First-principles data

Task: estimate the r2SCAN meta-GGA result for the (211) surface of BaVO3 [Pm-3m].
Answer: work function Φ 3.4 eV

Task: estimate the r2SCAN meta-GGA result for Sc2Zn2In (201) [#127].
Answer: work function Φ 3.9 eV

Q: What does r2SCAN meta-GGA give for KPd2 (111) [#227]?
A: The work function Φ is 2.4 eV.

Q: What does r2SCAN meta-GGA give for the (123) surface of Er3Rh3Ga8 [Immm]?
A: The work function Φ is 4.2 eV.

Task: estimate the r2SCAN meta-GGA result for the (211) surface of CaCu4P2 [P42/mnm].
Answer: work function Φ 4.1 eV

Task: estimate the r2SCAN meta-GGA result for the (201) surface of Fe5Sn [C2/m].
Answer: work function Φ 4.0 eV

Task: estimate the r2SCAN+rVV10 result for La5Ge4 (100) [#62].
Answer: work function Φ 2.6 eV

Task: estimate the r2SCAN meta-GGA result for Pd3Ag (112) [#139].
Answer: work function Φ 4.8 eV

Task: estimate the r2SCAN meta-GGA result for the (21-30) surface of Ta2V3Si [P63/mmc].
Answer: work function Φ 3.9 eV

Task: estimate the r2SCAN meta-GGA result for CoNiGa2 (110) [#225].
Answer: work function Φ 4.8 eV

Q: What does r2SCAN meta-GGA give for Sc4BiSe2 (130) [#63]?
A: The work function Φ is 3.3 eV.

Task: estimate the r2SCAN meta-GGA result for HfZr4C5 (110) [#139].
Answer: work function Φ 4.1 eV

Q: What does r2SCAN meta-GGA give for Ni5Ir4 (101) [#139]?
A: The work function Φ is 5.0 eV.

Q: What does r2SCAN meta-GGA give for the (001) surface of Pt3Cu2 [I4/mmm]?
A: The work function Φ is 5.7 eV.

Task: estimate the r2SCAN meta-GGA result for K3Au5Pb (110) [#74].
Answer: work function Φ 2.9 eV

Task: estimate the r2SCAN meta-GGA result for HfPtSi (101) [#62].
Answer: work function Φ 4.0 eV

Q: What does r2SCAN meta-GGA give for the (110) surface of Mo2O5 [I-4]?
A: The work function Φ is 5.1 eV.

Q: What does r2SCAN meta-GGA give for Nb5Se2S2 (001) [#12]?
A: The work function Φ is 3.6 eV.

Task: estimate the r2SCAN meta-GGA result for Li3Pd (111) [#225].
Answer: work function Φ 2.9 eV

Q: What does r2SCAN meta-GGA give for TiRe (221) [#221]?
A: The work function Φ is 4.2 eV.

Q: What does r2SCAN meta-GGA give for MgHf5N5 (010) [#12]?
A: The work function Φ is 2.6 eV.

Task: estimate the r2SCAN meta-GGA result for the (101) surface of PaZrCo [P4/mbm] (no spin).
Answer: work function Φ 3.6 eV

Task: estimate the r2SCAN meta-GGA result for Zr2V3Si4 (120) [#62].
Answer: work function Φ 4.1 eV

Task: estimate the r2SCAN+rVV10 result for Sc3CuGe3 (10-1) [#12].
Answer: work function Φ 3.6 eV